Computed values

According to PBEsol, Zr-site Sc (Sc_Zr) (site 3 of 3) in Hf₃Zr₂Sn (Pmm2, #25) (1 in 8) has a density of states within about 0.4 eV of the Fermi level of 0.935 states/eV per atom. At the PET-OMAD-S (machine-learned potential) level, HfZr₂Si₃N₈ (P1, #1) shows a transverse speed of sound in a polycrystal of 3.649 km/s and an elastic Debye temperature of 535.6 K. According to PBEsol, EuMnCoAs₂ (I4̄m2, #119) has a lattice constant a of 3.930 Å and a lattice constant c of 10.53 Å. According to PBEsol, Si-site In (In_Si) in TiSiC₂ (R3m, #160) (1 in 7) has a lattice constant a of 3.213 Å, a lattice constant c of 16.04 Å, a mean distance from the doped site to its 4 nearest neighbours of 2.219 Å and a change in volume per atom of 3.170 %. At the LDA level, a sheet of InGaSe2 (P-3m1) (2 layers) shows an electron affinity of 4.77 eV. According to LDA, MgZnO₂ (Pm, #6) has a calculated widest gap near the Fermi level of 2.301 eV and a calculated gap between filled and empty levels of 2.301 eV. In the lab, Mg0.5Zn0.5O (alloy) shows a band gap of 4.5 eV (film, metastable solid solution). At the CHGNet 0.3.0 (machine-learned potential) level, the (100) surface of TaNbTe8 (P422) (13.0 Å film) shows a surface energy of 0.00 J/m². At the PBEsol level, Fe substituting for Ga (site 3 of 4) in Ga4AlAs5 (R3m) (1 in 12) (remark: doubtful: the moment doesn't fit the electron count, so bands are partly filled on this k-mesh) shows a net spin moment of the cell of 3.938 μB and a largest spin moment on one atom of 2.893 μB. At the r2SCAN level, Fe substituting for Si in 2H-SiC (P63mc) (1 in 18) shows a largest spin moment on one atom of 3.329 μB. At the rev-vdW-DF2 level, neutral interstitial Li (Liᵢ) in 1T-titanium diselenide (P3̄m1, #164) (under -3.6% of biaxial strain in the (0001) plane, 27-atom cell) shows a density of states within about 0.4 eV of the Fermi level of 0.359 states/eV per atom. According to PBE+D3(BJ), an isolated sheet of VPt₂Se₆ (C2/m, #12) (1 layer) has a formation energy of -0.25 eV per atom. At the PBE+D3(BJ) level, a neutral Ga-site vacancy (V_Ga) (4-fold site) in Ga₂CS (R3m, #160) (28-atom cell, from the pure elements) (remark: doubtful: it includes the strain energy of another functional's geometry) shows a formation energy of 2.78 eV. At the SevenNet-0 (machine-learned potential) level, Mn3FeTe4 (P-3m1) shows a bulk modulus of 48 GPa. At the HSE03 level, As-site Ge (Ge_As) (site 1 of 4) in In₅PAs₄ (R3m, #160) (6.25% Ge) shows a calculated gap between filled and empty levels of 0.000 eV. At the MACE-MPA-0 (machine-learned potential) level, a neutral O vacancy (next to 1 Mg and 2 Si) in MgSiO3 (C2/m) (30-atom cell, from the pure elements) shows a formation energy of 7.50 eV. At the PET-OMat-S (machine-learned potential) level, Al-site Ga (Ga_Al) (site 2 of 3) in WAl₅ (P6₃22, #182) (1 in 30) shows a substitution energy of 0.33 eV.